Computed values

According to r²SCAN+rVV10, Ba4P4Sn in P-43n, #218 (temperature: 300) has a lattice thermal conductivity along c at 300 K by the Boltzmann equation in r2SCAN of 1.55 W/(m K). According to r²SCAN+rVV10, AgLaSrTe3 in Pnma, #62 (temperature: 300) has a lattice thermal conductivity along c at 300 K by the Boltzmann equation in r2SCAN of 0.73 W/(m K).